First-principles data

Compound  Space group  Theory  Result
RuSi4P4  P1  r2SCAN+rVV10  net magnetization 0.00 μB/atom
NaNiCo2O6  C2/m  r2SCAN+U  calculated energy band gap 1.11 eV
SnRhSm  P-62m  r2SCAN  E_form -0.94 eV atom⁻¹
Li7N2Cl  Cm  r2SCANh  calculated energy band gap 2.76 eV
La2Ru2Br  P-6m2  r2SCAN+rVV10  ρ 6.85 g/cm^3; formation energy with respect to competing phases 25 meV atom⁻¹; cohesive energy (E_coh) 5.45 eV atom⁻¹; density of states at the Fermi energy 0.47 per eV per atom
Cu2B2SeS3  C2  PBEsol, quasi-harmonic to first order  αL (directional mean, 300 K, PBEsol) 7.8 ppm/K; average αL (PBEsol, 300–1000 K) 9.3 ppm/K; thermodynamic Gruneisen parameter γth from PBEsol at T = 300 K 1.21
IrOsYB2  Fdd2  PBE  E_form -0.63 eV atom⁻¹
Li2LaPd2  I4/mmm  PBEsol, Reuss's bound at 300 K  bulk modulus in the Reuss approximation at 300 K calculated with the PBEsol functional 51 GPa
Pb2Ag5O6  P-31m  r2SCAN  E_form -0.52 eV atom⁻¹
HgWO4  I41/a  HSE06  net magnetization 0.00 μB/atom
NaYC2O6  R-3c  HSE06  calculated energy band gap 6.52 eV
EuIBr  Pnma  r2SCAN+rVV10  E_form -2.12 eV atom⁻¹
Tl2NiVCl6  Fm-3m  r2SCAN+rVV10  E_form -1.32 eV atom⁻¹
IrScAs  P-62m  r2SCAN  cell volume per atom 16.4 Å3/atom
La2O2Se  I4/mmm  PBE  ρ 6.17 g/cm^3; cohesive energy (E_coh) 6.55 eV atom⁻¹
CrGa2S4  C2/m  r2SCAN+rVV10  cell volume per atom 20.1 Å3/atom